DFT results

We ran r2SCAN+rVV10 on a surface Mo atom (bonded to 10 Mo, and to C of the adsorbate; level with the adsorbate-free surface's top heavy atom; one of 2 alike) beside intact adsorbed benzene on clean Mo(110) (surface coverage 0.89 nm⁻²) and found that its shortest bond length Mo-Mo is 2.65 Å, its longest bond length Mo-Mo is 3.16 Å and its bond length Mo-C (to the adsorbate) is 2.47 Å.